First-principles data

crystal  case  theory  remark  result
a-Tm2O3 in contact with Ge  -  r2SCAN with hybrid band edges  a learned potential made the glass; this method failed its lab check; 4f levels left out  conduction-band edge of Tm2O3 above that of Ge 2.851 eV; valence-band edge of Ge above that of Tm2O3 2.188 eV
NiS(02-21)/BaSrTi2O6(110) [perovskite (100)]  -  r2SCAN+rVV10 with HSE06 band edges  this method failed a lab check: a barrier's change between two metals on one substrate  barrier height ΦBn 0.35 eV; barrier height ΦBp 2.95 eV
single-layer WSi2N4 supported on Pd(100)  -  r2SCAN+rVV10 with HSE06 band edges  this method failed a lab check: a barrier's change between two contacts, against spectra  barrier height ΦBn 1.098 eV; barrier height ΦBp 1.596 eV
F-terminated diamond(110)/ScB2 interface  -  r2SCAN with HSE06 band edges  this method failed its lab check  barrier height ΦBn 1.40 eV; barrier height ΦBp 3.90 eV
Cmcm TaB(010) on Cmc21 ZrGeTe4(010)  -  r2SCAN+rVV10 with HSE06 band edges  this method failed a lab check: a barrier's change between two metals on one substrate  barrier height ΦBn 0.24 eV; barrier height ΦBp 0.40 eV
Cu as an interstitial at the interface of C54-TiSi2(111) on Si(001)  1.12×10¹⁴ per cm²  HSE06 hybrid DFT  another sort of site lies lower; an idealized interface; the same calculation in r2SCAN failed its lab check  n-type Schottky barrier height 0.58 eV; ΦBp 0.57 eV
Zr3Si(100)/RbLaO2(10-14)  -  r2SCAN+rVV10 with HSE06 band edges  this method failed a lab check: a barrier's change between two metals on one substrate  barrier height ΦBn 0.35 eV; barrier height ΦBp 4.40 eV
Na(110)/wurtzite-structured AlN(10−10)  -  r2SCAN+rVV10 with HSE06 band edges  -  barrier height ΦBn 2.26 eV